DFT results

La2NiGeO6 (C2/m), Si substituting for Ge, 1 in 4 | HSE06 hybrid DFT (remark: not the ground state) | computed widest band gap in the vicinity of the Fermi level 4.338 eV | computed occupied-unoccupied gap 4.338 eV | net spin magnetization integrated over the cell 8 μ_B | max. atomic spin moment ms 1.740 μ_B
orpiment (As2S3) (P21/c) | DD-RSH-CAM | computed widest band gap in the vicinity of the Fermi level 3.027 eV | computed occupied-unoccupied gap 3.027 eV [measured: band gap 2.5 eV (monoclinic)]
RbLiCdS2 (rubidium lithium cadmium sulfide) (I-4m2), neutral Li_Cd, supercell of 25 atoms | DD-RSH-CAM (remark: doubtful: the moment doesn't fit the electron count, so bands are partly filled on this k-mesh) | computed widest band gap in the vicinity of the Fermi level 3.563 eV | computed occupied-unoccupied gap 0.000 eV | net spin magnetization integrated over the cell 0.750 μ_B | max. atomic spin moment ms 0.077 μ_B
MgCd2Zn2O5 (magnesium cadmium zinc oxide) (I-4m2), Hg_Zn, 1 of 10 replaced | HSE06 hybrid DFT | computed widest band gap in the vicinity of the Fermi level 1.736 eV | computed occupied-unoccupied gap 1.736 eV
In3Ga3As5Sb (Pmm2), Bi_Sb, 1 of 4 replaced | HISS (remark: doubtful) | computed widest band gap in the vicinity of the Fermi level 0.421 eV | computed occupied-unoccupied gap 0.421 eV
CaLa2O4 (calcium lanthanum oxide) (Fd-3m) | r²SCAN+rVV10 | computed widest band gap in the vicinity of the Fermi level 4.300 eV | computed occupied-unoccupied gap 4.300 eV
Mg2CdZnSe4 (magnesium cadmium zinc selenide) (P3m1), neutral O_i, supercell of 32 atoms | HSE06 hybrid DFT | computed widest band gap in the vicinity of the Fermi level 2.373 eV | computed occupied-unoccupied gap 2.373 eV
BeAs2 (beryllium arsenide) (P21/c), neutral V_As (site 3 of 4), supercell of 48 atoms | N12-SX | computed widest band gap in the vicinity of the Fermi level 0.700 eV | computed occupied-unoccupied gap 0.700 eV | net spin magnetization integrated over the cell 1 μ_B | max. atomic spin moment ms 0.290 μ_B
LiInSe2 (lithium indium selenide) (I41/amd) | evGW0@r²SCAN | computed widest band gap in the vicinity of the Fermi level 1.173 eV | computed occupied-unoccupied gap 1.173 eV [measured: LiInSe2 (Pna21): band gap 2.86 eV]
Ca2SnGeSe4 (P2/m) | PBEsol0 | computed widest band gap in the vicinity of the Fermi level 2.128 eV | computed occupied-unoccupied gap 2.128 eV
GaS2 (gallium sulfide) (P-1), Si_Ga, 1 of 12 replaced | rVV10 | computed widest band gap in the vicinity of the Fermi level 0.630 eV | computed occupied-unoccupied gap 0.000 eV
Cs2Tl3Br5 (C2/m), neutral F interstitial, 30-atom cell | r²SCAN+D3(BJ)-ATM | computed widest band gap in the vicinity of the Fermi level 3.023 eV | computed occupied-unoccupied gap 0.000 eV